Calculated properties

- Sn_3/WC(0001)-W (clean surface, W-terminated), lowest-energy flat-lying configuration: r²SCAN+rVV10 minimum intra-cluster Sn-Sn bond length 3.07 angstrom, closest contact with a surface W atom 2.85 angstrom, overall charge state of the cluster from Bader charge analysis -0.25 e, total Hirshfeld spin moment of the cluster 0.0 μ_B, adhesion energy from a single-point free-cluster reference at the supported geometry (positive if bound) 8.63 eV